Simulation summary

O vacancy with an extra NH near the interface between amorphous InGaZnO$_{4}$ and its amorphous SiO$_{2}$ overlayer (structural model 2), in the amorphous SiO$_{2}$, 1.7 Å away from interface 1 by r²SCAN (remark: one site in one model; one charge is only metastable; the same calculation in HSE06 missed its lab check) -> E$_{t}$ − E$_{v}$ (+2/0), a-InGaZnO$_{4}$ -0.18 eV, E$_{t}$ − E$_{v}$ (+1/0), a-InGaZnO$_{4}$ -0.58 eV
an O vacancy with added N near the interface of amorphous Al2O3 on amorphous InGaZnO4, 0.2 Å into the amorphous InGaZnO4 from interface 1 by TASK (remark: one site in one model; a metastable level in HSE06; the same calculation in HSE06 missed its lab check) -> E$_{t}$ − E$_{v}$ (0/-1), a-InGaZnO$_{4}$ 1.25 eV